LDA run on Rb2MgCdF6 (Fm-3m, #225), substitutional copper impurity at the cadmium site, substituted fraction x = 1/4 finished: calculated energy separation between the highest filled and lowest empty states = 0.659 eV
DD-r2SCANH run on ZrSSe (P3m1, #156), substitutional chlorine impurity at the selenium site (site 5 of 5), substituted fraction x = 1/15 finished: calculated energy separation between the highest filled and lowest empty states = 0.000 eV